{"formula": "Cl3Sc", "sg": "No. 148", "case": "neutral Sc vacancy defect (VSc), biaxially strained by +1.5% in the (0001) plane, supercell of 32 atoms, chlorine-rich", "xc": "r2SCAN+rVV10", "remark": "doubtful: it includes the strain energy of another functional's geometry", "E_form [eV]": 2.3}
{"formula": "Ge5Sn", "sg": "No. 156", "case": "neutral Ge vacancy defect (VGe) (site 3 of 5), in the tin-rich limit, using a cell of 24 atoms", "xc": "GGA-PBE", "E_form [eV]": 2.2}
{"formula": "Ca3Cl2Cu2O4", "sg": "No. 139", "case": "neutral O vacancy defect (VO), pure-element reservoirs, 44-atom supercell", "xc": "SevenNet-0 (machine-learned potential)", "E_form [eV]": 2.3}
{"formula": "CoSi2", "sg": "No. 166", "case": "neutral Co on the Si site (CoSi), biaxially strained by -2.25% in the (111) plane, supercell of 24 atoms, silicon-rich", "xc": "GGA-PBEsol", "E_form [eV]": 2.8}
{"formula": "trigonal Cl9Cs3Sb2", "sg": "No. 150", "case": "neutral Cs vacancy defect (VCs) (site 2 of 2), pure-element reservoirs, 28-atom supercell", "xc": "SevenNet-0+D3(BJ) (machine-learned potential)", "E_form [eV]": 3.9}
{"formula": "WMo3Se8", "sg": "P-6m2", "case": "neutral Se vacancy (site 1 of 4), 36-atom cell, from the pure elements", "xc": "PET-OMat-S+D3(BJ) (machine-learned potential)", "E_form [eV]": 3.4}
{"formula": "rutile GeO2", "case": "neutral Ge vacancy defect (VGe), in the germanium-rich limit, using a cell of 24 atoms", "xc": "GGA-PBE", "E_form [eV]": 10.9}
{"formula": "Cu3In3TiV", "sg": "No. 99", "case": "neutral Ti vacancy defect (Va_Ti), pure-element reservoirs, 32-atom supercell", "xc": "SCAN", "remark": "doubtful: it includes the strain energy of another functional's geometry", "E_form [eV]": 0.7}
{"formula": "CNTi2", "sg": "No. 166", "case": "neutral Ti vacancy defect (VTi) (next to 3 C and 3 N), pure-element reservoirs, 32-atom supercell", "xc": "GGA-PBE", "E_form [eV]": 5.8}
{"formula": "Cd5SSe4", "sg": "No. 44", "case": "neutral interstitial Li (Li_i), pure-element reservoirs, 30-atom supercell", "xc": "r2SCAN+D3(BJ)-ATM", "remark": "doubtful: it includes the strain energy of another functional's geometry", "E_form [eV]": -0.4}
{"formula": "AlCu", "sg": "No. 166", "case": "neutral Al on the Cu site (AlCu), in the aluminum-rich limit, using a cell of 32 atoms", "xc": "GGA-PBEsol", "E_form [eV]": 0.1}
{"formula": "rock-salt InN", "case": "neutral In on the N site (InN), in the indium-rich limit, using a cell of 32 atoms", "xc": "PET-OMat-S (machine-learned potential)", "E_form [eV]": 6.2}
{"formula": "CHfNTi", "sg": "No. 119", "case": "neutral C vacancy defect (VC) (next to 2 Hf and 4 Ti), pure-element reservoirs, 32-atom supercell", "xc": "MACE-MPA-0 (machine-learned potential)", "E_form [eV]": 1.4}
{"formula": "C3N6Na5", "sg": "No. 229", "case": "neutral N on the C site (NC), pure-element reservoirs, 28-atom supercell", "xc": "GGA-PBE", "E_form [eV]": -0.2}
{"formula": "NbWMo2S8", "sg": "Pmm2", "case": "neutral H interstitial, 24-atom cell, from the pure elements", "xc": "rev-vdW-DF2", "E_form [eV]": -0.2}
{"formula": "B6Y", "sg": "No. 221", "case": "neutral Y vacancy defect (VY), in the yttrium-rich limit, using a cell of 28 atoms", "xc": "GGA-PBEsol", "remark": "doubtful: it includes the strain energy of another functional's geometry", "E_form [eV]": 3.3}
{"formula": "AlInGa2P4", "sg": "I-42m", "case": "neutral Li interstitial, 32-atom cell, from the pure elements", "xc": "PET-MAD-S 1.6 (machine-learned potential)", "E_form [eV]": -0.5}
{"formula": "CdS2SeZn2", "sg": "No. 156", "case": "neutral interstitial O (O_i), pure-element reservoirs, 24-atom supercell", "xc": "r²SCAN", "remark": "doubtful: it includes the strain energy of another functional's geometry", "E_form [eV]": -0.1}
{"formula": "Mo2Se3Te", "sg": "No. 156", "case": "neutral Te vacancy defect (VTe), pure-element reservoirs, 24-atom supercell", "xc": "vdW-DF-cx", "remark": "doubtful: it includes the strain energy of another functional's geometry", "E_form [eV]": 2.3}
{"formula": "Al", "sg": "Fm-3m", "case": "neutral Al vacancy, 36-atom cell, from the pure elements", "measured": "Al (Fm-3m): vacancy formation energy = 0.65 eV (mono-vacancy, from two-vacancy-type analysis of diffusion and concentration data)", "xc": "MACE-MPA-0 (machine-learned potential)", "E_form [eV]": 0.7}
{"formula": "Ge3Si3N8", "sg": "R3", "case": "neutral O interstitial, 28-atom cell, from the pure elements", "xc": "SevenNet-0 (machine-learned potential)", "E_form [eV]": 1.2}
{"formula": "A15 GaNb3", "case": "neutral Nb vacancy defect (VNb), in the niobium-rich limit, using a cell of 32 atoms", "xc": "r²SCAN", "E_form [eV]": 1.9}
{"formula": "Y2PtZn", "sg": "P4/mmm", "case": "neutral O interstitial, 32-atom cell, from the pure elements", "xc": "MACE-MPA-0 (machine-learned potential)", "E_form [eV]": -4.3}
{"formula": "AlInN2", "sg": "No. 122", "case": "neutral In vacancy defect (VIn), pure-element reservoirs, 32-atom supercell", "xc": "r2SCAN+D4", "remark": "doubtful: it includes the strain energy of another functional's geometry", "E_form [eV]": 6.2}